Computed values

compound	system	method	remark	log10(k1/s⁻¹), forward step, T = 200 °C	log10(k1/s⁻¹), forward step, T = 300 °C	log10(k1/s⁻¹), forward step, T = 400 °C
HI* → H* + I* on RhAl(110) (Al/Rh-terminated) with 4.9 I/nm² preadsorbed	1.01 nm² cell	harmonic transition-state theory on RPBE//rev-vdW-DF2	an adsorbed state may be short-lived; a lower path, on which other bonds change too, may exist; the reactant is unbound in this method, so this means little	6.6	7.6	8.3
reaction Ru(cymene)(chd)* → Ru(cymene)* + chd* on Ru(0001) precovered with 10.1 H per nm²	1.59 nm² cell, chd: 1,3-cyclohexadiene, cymene: p-cymene	harmonic transition-state theory on RPBE//rev-vdW-DF2	the layer rearranges into a higher form than its reference, and a lower one may exist; the search may have missed a lower arrangement of the layer; the path may rise further; only an estimate, as no saddle converged; may be too fast, as any rise to the separated fragments isn't counted; the reactant is unbound in this method, so this means little	3.2	4.9	6.2